Calculated properties

Compound & Case & Functional & Remark & Defect level (+1/0) measured from the valence band edge of monoclinic HfO₂ [eV] & Defect level (0/-1) measured from the valence band edge of monoclinic HfO₂ [eV] \\
\hline
an O vacancy with added Cl near the interface of monoclinic HfO2(001) on amorphous SiO2 & 0.2 Å into the monoclinic HfO2 from interface 1 & HISS & one site in one model; a metastable level in HSE06; the defect moves or rebonds away from this site; includes a wider rearrangement of the stack; its depth differs with its charge; the same calculation in HSE06 missed its lab check & 5.45 & 4.69 \\